crystal & space group & system & functional & result \\
\hline
NaSbTeO$_6$ & P321, no. 150 & - & r2SCAN+rVV10 & ΔE$_f$ -1.5 eV/atom \\
Na2Ni5CoO12 & P2/m & - & r2SCAN+U & ΔE$_f$ -1.1 eV/atom \\
ErMnCo & Imma, no. 74 & - & r2SCAN & average volume per atom 16 Å3/atom \\
MoBe4C3 & P63/mmc & temperature: 300 & Boltzmann equation in r2SCAN & average lattice thermal conductivity at 300 K (r2SCAN) 50.0 W/mK; 300 K lattice thermal conductivity (LTC) in the lowest-κ direction from r2SCAN Boltzmann transport calculations 24.70 W/mK; κ$_L$,max/κ$_L$,min at 300 K (r2SCAN, BTE) 2.54; mean phonon Γ/ω at 300 K (r2SCAN BTE) 0.30 %; off-diagonal fraction κ$_{OD}$/κ$_L$ at 300 K (BTE, r2SCAN) 0.00 % \\
LiTb3Ir2 & P-3m1 & - & anisotropic Eliashberg theory in r2SCAN & superconducting transition temperature from anisotropic Eliashberg theory with the r2SCAN functional 0.0 K \\
Cu$_2$MgO$_4$ & P2/c, no. 13 & - & r2SCAN+U & computed direct band gap 0.50 eV \\
berndtite (SnS$_2$) & P$\bar{3}$m1, no. 164 & - & r2SCAN+rVV10 & shear modulus 23 GPa; Young's modulus E 56 GPa \\
KZr$_2$Ni$_2$BiSb$_2$ & P3m1, no. 156 & temperature: 300 & r2SCAN & c-axis κ$_{lat}$ at 300 K from first-principles Boltzmann transport (r²SCAN) 1.25 W/mK \\
Cs$_4$Mg$_3$Br$_2$Cl$_8$ & Cmce, no. 64 & - & r2SCAN & K$_0$ 18 GPa \\
BaAgCuSiTe4 & I-4 & - & HSE06+D3 & computed direct band gap 0.82 eV; theoretical density 6.10 g/cc; decomposition energy ΔE$_d$ (compound minus competing phases) 40 meV/atom \\
CuNi$_3$O$_4$ & I4/mmm, no. 139 & - & r2SCAN+U & K$_0$ 205 GPa \\
Cu$_2$AuVSe$_4$ & P$\bar{4}$2m, no. 111 & temperature: 300 & Boltzmann equation in r2SCAN & lattice thermal conductivity (κ$_{xx}$ + κ$_{yy}$ + κ$_{zz}$)/3 at 300 K (r2SCAN, BTE) 2.36 W/mK; 300 K lattice thermal conductivity (LTC) in the lowest-κ direction from r2SCAN Boltzmann transport calculations 2.17 W/mK; κ$_L$,max/κ$_L$,min at 300 K (r2SCAN, BTE) 1.13; mean phonon Γ/ω at 300 K (r2SCAN BTE) 2.41 %; off-diagonal fraction κ$_{OD}$/κ$_L$ at 300 K (BTE, r2SCAN) 2.41 % \\
CdAsP & I2$_1$2$_1$2$_1$, no. 24 & - & HSE06 & computed direct band gap 1.79 eV \\
Y$_2$InSbO$_7$ & Imma, no. 74 & - & r2SCAN & theoretical density 6.18 g/cc; decomposition energy ΔE$_d$ (compound minus competing phases) -4 meV/atom; crystal binding energy relative to isolated atoms 5.77 eV/atom \\
Si$_{28}$B$_4$C$_{31}$ & P$\bar{4}$3m, no. 215 & - & r2SCAN, of the electrons alone, at long wavelengths & refractive index (RI) 2.552; linear birefringence 0.000 \\
La3Al2I4 & P21/m & - & r2SCAN & average volume per atom 38 Å3/atom \\